## cubic ScAl (Pm-3m, cubic), vacancy-mediated migration of Nb, Al-site substitutional–vacancy pair, vacancy also on the Al site
DFT (r2SCAN) results
remark: this method missed its lab check; the whole cell distorts, so it may depend on the cell's size; an upper bound
Ea for diffusion at constant cv: 3.08 eV